DFT results

According to r²SCAN+rVV10, orthorhombic GaTeBr (Pnnm) has an atomic volume of 31 Å³/atom.
According to r2SCAN, monoclinic Y2GaAlO6 (P21/c) (remark: without LO-TO splitting) has a maximum zone-center phonon frequency (no LO-TO splitting) of 706 cm⁻¹.
According to r2SCAN, tetragonal Zn2BPN4 (I-4) has an E_f of -0.7 eV/atom.
According to r2SCAN, rhombohedral AgF2 (R-3m) has a ρ_calc of 6.03 g/cm^3, an energy relative to competing phases of 102 meV atom⁻¹ and a crystal binding energy relative to isolated atoms of 2.77 eV/atom. As measured, AgF2 (orthorhombic, Pbca) has a density of 5.942 g/cm³.
At the HSEsol level, rhombohedral CsNO3 (R3m) shows an E_f of -1.1 eV/atom. Measurements on CsNO3 (II, P31) find a formation enthalpy of -494.2 kJ/mol (298 K).
At the r2SCAN level, Lu3C2 (C2/m) shows a ρ_calc of 9.93 g/cm^3, an energy relative to competing phases of 15 meV atom⁻¹, a crystal binding energy relative to isolated atoms of 6.13 eV/atom and a density of states at the Fermi level of 0.15 per eV per atom.
At the r²SCANh level, rhombohedral FeIn2GaO6 (R3) shows a magnetization M of 0.0 μ_B/atom.
According to HSE06, cubic In4N3F3 (I213) has an atomic volume of 14 Å³/atom.